Formula  Symmetry  Case  Method  Remark  Work function Φ [eV]
Pt2AgB  #160  (11-20) surface plane, 7.6-Å-thick slab  PBEsol  -  5.15
Ta2MoCo  #123  (110) surface plane, 8.9-Å-thick slab  r²SCAN  -  4.63
ScMnSi  #129  (100) surface plane, 5.6-Å-thick slab  HSE06  doubtful  3.76
IrRhNi2Al4  -  (11-20) film, about 8 Å thick ({110} on the underlying cubic axes)  PBEsol  -  4.93
ordered Hf0.5Ti0.5B2  #119  (100) surface plane, 4.8-Å-thick slab  HSE03  -  4.84
Ba2Sr2Zn  -  (001) film, about 13 Å thick (on the ordered crystal's own axes), with La for the outermost Sr  LDA  -  2.98
Nb5Mo4Al  #123  (110) surface plane, 4.6-Å-thick slab  r2SCAN+SOC  -  4.50
ScHfSn  -  thin (100)-oriented layer, ~8 Å slab cut parallel to {110} of the tetragonal parent structure, with Ti occupying the outermost Sc sites  r²SCAN  -  3.90